formula  space group  system  method  result
trigonal In2Ga4O9  P-3c1  -  r2SCAN  strongest infrared line 446 cm-1; strongest infrared line's intensity 3184 km/mol; total infrared intensity 10765 km/mol; highest polar longitudinal frequency 665 cm-1
cubic PtSbS  P2_13  -  r2SCAN  mean linear thermal expansion at 300 K 8.8 ppm/K; mean linear thermal expansion from 300 to 1000 K 9.3 ppm/K; fully quasi harmonic thermal expansion at 300 K 9.3 ppm/K; electrons part of thermal expansion 0.1 ppm/K; mean Gruneisen parameter at 300 K 1.48; thermal pressure at 300 K 2.9 MPa/K
BaNb2V2O11  R-3m  electrons  r2SCAN + spin-orbit coupling  Seebeck coefficient at 300 K (doping 1e+18 per cm³) -521 μV/K; Seebeck coefficient at 300 K (doping 1e+19 per cm³) -327 μV/K; Seebeck coefficient at 300 K (doping 1e+20 per cm³) -164 μV/K; Seebeck coefficient at 300 K (doping 1e+21 per cm³) -72 μV/K
trigonal MgMnSbO6  P-31c  -  r2SCAN+U  rms displacement at 298 K (O, c) 0.092 Å; rms displacement at 298 K (O, perpendicular to c) 0.079 Å
alpha-PbO2-type zinc fluoride  -  -  r2SCAN  strongest infrared line 341 cm-1; strongest infrared line's intensity 153 km/mol; total infrared intensity 676 km/mol; highest polar longitudinal frequency 507 cm-1
Sn2P2S6  Pc  holes  r2SCAN + spin-orbit coupling  Seebeck coefficient at 300 K (doping 1e+18 per cm³) 641 μV/K; Seebeck coefficient at 300 K (doping 1e+19 per cm³) 443 μV/K; Seebeck coefficient at 300 K (doping 1e+20 per cm³) 249 μV/K; Seebeck coefficient at 300 K (doping 1e+21 per cm³) 87 μV/K
monoclinic bismuth diselenide  C2/m  -  r2SCAN+rVV10  mean on site force constant (Bi) 95 N/m; mean on site force constant (Se) 95 N/m
LaMoN3  C2/c  electrons  r2SCAN + spin-orbit coupling  highest power factor over relaxation time (300 K) 15 ×10¹⁰ W/(m K² s); highest power factor over relaxation time (600 K) 17 ×10¹⁰ W/(m K² s); highest power factor over relaxation time (900 K) 20 ×10¹⁰ W/(m K² s)
trigonal CdSb2O6  P-31m  at 600 K  r2SCAN  frequency below which heat is carried (50%) 74 cm-1; frequency below which heat is carried (90%) 301 cm-1
rhombohedral ScGa(BO3)2  R-3  valence-band holes  r2SCAN + spin-orbit coupling  Seebeck coefficient at 300 K (doping 1e+18 per cm³) 739 μV/K; Seebeck coefficient at 300 K (doping 1e+19 per cm³) 541 μV/K; Seebeck coefficient at 300 K (doping 1e+20 per cm³) 344 μV/K; Seebeck coefficient at 300 K (doping 1e+21 per cm³) 163 μV/K
monoclinic scandium oxyfluoride  P2_1/c  -  r2SCAN  nearest neighbours (Sc–O) 1.97 Å; nearest neighbours (Sc–F) 2.16 Å
rhombohedral Cd2TeSe  R3m  -  HSE06 + spin-orbit coupling  undoped Seebeck coefficient with scattering by density of states (600 K) -650 μV/K; undoped Seebeck coefficient with scattering by density of states (900 K) -445 μV/K